DFT results

r2SCAN+rVV10 predicts that Fr₂Mg₂Po₃ (No. 12) has a field gradient Vzz (Fr) of 14.2 ×10²¹ V/m², a field gradient's asymmetry (Fr) of 0.84, a field gradient Vzz (Mg) of -0.32 ×10²¹ V/m², a field gradient's asymmetry (Mg) of 0.74, a quadrupole coupling size (Mg) of 1.54 MHz and a highest NQR line (Mg) of 0.424 MHz.
r2SCAN+rVV10 predicts that CsNa₂CrS₄ (No. 121) has an energy above hull of 146 meV/atom, a cohesive energy of 3.44 eV/atom and a density of 2.75 g/cm³.
DFT (r2SCAN) gives YMnFeGe2 (I-4m2) (remark: metallic, and in good metals electrons carry most of the heat) a bulk over shear modulus of 1.49, a longitudinal sound speed of 5.24 km/s, a transverse sound speed of 3.12 km/s, a mean sound speed of 3.45 km/s, a Debye temperature of 398 K and a minimum lattice thermal conductivity of 0.96 W/(m K).
DFT (r2SCAN) predicts that Sc₄IrZn₃ (No. 123) has a width of hyperbolic range of 0.00 eV and a mean interband ε2 from 800 to 2500 nm of 14.
r2SCAN with spin–orbit coupling predicts that Hf2Rh2BiSb (Pm) has a valence spin splitting of 15 meV, a valence spin splitting coefficient α of 0.21 eV Å, a conduction spin splitting of 18 meV and a conduction spin splitting coefficient α of 0.18 eV Å.
r2SCAN+U shifted to the HSE06 gap predicts that Rb₃CrF₇ (No. 127) has a calculated onset above band gap of 2.00 eV, an onset of direct absorption at 10 per μm of 4.74 eV, a direct absorption at 589 nm of 0.00 per μm and an efficiency of an ideal solar cell 0.5 μm thick by direct absorption of 0.5 %.
DFT (r2SCAN) predicts that ScPS (No. 62) has a nearest neighbours (P–P) of 2.27 Å and a nearest neighbours (Sc–S) of 2.63 Å.
r2SCAN+U gives NaLiUBr₆ (No. 163) a magnetisation of 0.083 T.
DFT (r2SCAN) predicts that Zr3MnGa3 (C2/m) has a formation energy of -0.60 eV per atom.
r2SCAN+rVV10 predicts that GdPuCl₆ (No. 5) has a nearest neighbours (Gd–Cl) of 2.67 Å and a nearest neighbours (Pu–Cl) of 2.72 Å.
DFT (r2SCAN) gives Ta₂Nb₃Ru₃ (No. 160) a resistivity times mean free path along worst axis of 23.3 ×10⁻¹⁶ Ω m².
r2SCAN+rVV10 predicts that PuBr4 (C2/m) has an electron mass within layers of 18 m_e, an electron density of states mass of 10 m_e, an effective density of conduction states at 300 K of 7.9e+20 per cm³, a distance to the next conduction band of its spin of 0.00 eV, a distance to the conduction bottom of the other spin of 1.27 eV and a hole mass of 1.4 m_e.
DFT (r2SCAN) predicts that RaPuO₄(OH)·H₂O (No. 2) has a magnetic moment of 0.00 μB per atom.
r2SCAN+rVV10 predicts that Fr2NaScBr6 (Fm-3m) has a highest NQR line (Br) of 48.6 MHz.
DFT (r2SCAN) gives BaHg₄ (No. 139) a wavelength (dip in reflectance) of 440 nm and a reflectance (dip in reflectance) of 58 %.
r2SCAN+U predicts that CrO(PO₄) (No. 2) has a distance to the next valence band of its spin of 0.00 eV.
DFT (r2SCAN) gives Cu₅GaGe (No. 63) a reflectance (450 nm) of 54 %, a reflectance (550 nm) of 56 %, a reflectance (633 nm) of 64 % and a reflectance (650 nm) of 65 %.
DFT (r2SCAN) gives Y₆InGa₂ (No. 71) an electrons per atom (filled shells, Ga 4s) of 1.1, a band centre from the Fermi level (filled shells, Ga 4s) of -6.33 eV, an electrons per atom (filled shells, Ga 4p) of 2.6 and a band centre from the Fermi level (filled shells, Ga 4p) of -1.74 eV.
r2SCAN+U predicts that FeSc₂PuO₈ (No. 65) has an electrons per atom (filled shells, Fe 3d) of 5.6, a band centre from the valence band top (filled shells, Fe 3d) of -5.55 eV, an electrons per atom (filled shells, Sc 3d) of 1.1, a band centre from the valence band top (filled shells, Sc 3d) of -2.47 eV, an electrons per atom (filled shells, Pu 6d) of 1.6 and a band centre from the valence band top (filled shells, Pu 6d) of -3.86 eV.
DFT (r2SCAN) predicts that PdCuSn2 (P-3m1) has a calculated band gap of 0.00 eV.
r2SCAN shifted to the HSE06 gap gives K₃Ta(O₂)₄ (No. 121) an onset of direct absorption at 1 per μm of 5.79 eV, a calculated onset above band gap of 0.33 eV, an onset of direct absorption at 10 per μm of 6.00 eV, a direct absorption at 589 nm of 0.00 per μm and an efficiency of an ideal solar cell 0.5 μm thick by direct absorption of 0.0 %.
DFT (r2SCAN) predicts that Pm₆CrSi₂S₁₄ (No. 1) (remark: 4f levels left out) has a calculated band gap of 0.52 eV.
r2SCAN shifted to the HSE06 gap gives YAg₂GaS₄ (No. 1) a calculated onset above band gap of 0.57 eV, an onset of direct absorption at 10 per μm of 3.31 eV, a direct absorption at 589 nm of 0.50 per μm and an efficiency of an ideal solar cell 0.5 μm thick by direct absorption of 16.0 %.
DFT (r2SCAN) predicts that YInSn₂ (No. 123) has a shear modulus of 22.3 GPa, a Young's modulus of 59.8 GPa, a Poisson ratio of 0.34, a density of 7.19 g/cm³, a hydrostatic bulk modulus of 62.7 GPa and a universal anisotropy index of 0.59.
r2SCAN+rVV10 shifted to the HSE06 gap gives TlPrP₂Se₆ (No. 14) a refractive index at 589 nm (along b) of 2.95, a refractive index at 589 nm (at 5° from a) of 2.97 and a refractive index at 589 nm (nearly perpendicular to the ab plane) of 3.14.
r2SCAN+rVV10 gives U₂H₂Br₃Cl (No. 156) a hole mass (in the ab plane) of 7.7 m_e.
DFT (r2SCAN) gives Na₅AcO₄ (No. 12) an electron effective mass of 0.38 electron masses.
r2SCAN+rVV10 predicts that InAlSe₂ (No. 15) has a nearest neighbours (Al–Se) of 2.40 Å and a nearest neighbours (In–Se) of 3.09 Å.
DFT (r2SCAN) predicts that B2 YbIn has a reflectance (450 nm) of 66 %, a reflectance (550 nm) of 57 %, a reflectance (633 nm) of 50 % and a reflectance (650 nm) of 49 %.
DFT (r2SCAN) gives CrPd₆Au (No. 123) a bulk modulus of 173 GPa.
DFT (r2SCAN) predicts that beta-NbO(PO₄) (No. 14) has an electron mass (along b) of 0.40 m_e.
r2SCAN+rVV10 predicts that C₂₆H₂₉NO₆ (No. 1) has an electrons per atom (filled shells, N 2p) of 3.1 and a band centre from the valence band top (filled shells, N 2p) of -7.25 eV.